DFT results

Within r2SCAN, a Zn atom (bonded to 4 O; 2.61 Å from the defect) at an O vacancy (charge 0; the missing O was bonded to 1 In, 1 Ga and 1 Zn; nearest metals Zn at 1.6 Å, Ga at 1.8 Å, In at 2.5 Å, Zn at 2.6 Å and In at 3.1 Å) in low-density a-InGaZnO4 model with ρ = 5.24 g·cm⁻³ (remark: not checked against measurements; a learned potential made the glass; with the core hole its sign may differ) is found to have an initial-state Zn 1s core-level shift (CLS) from the mean Zn binding energy in the defect-free film of -0.48 eV and an initial-state contribution to the Zn 1s binding energy shift, referenced to the same atom with no defect present of -0.53 eV.